First-principles data

According to r²SCAN+D4, SrCa2O3 (strontium calcium oxide) [No. 71] has a reciprocal of the direction-averaged inverse hole effective mass of 1.241 m_0.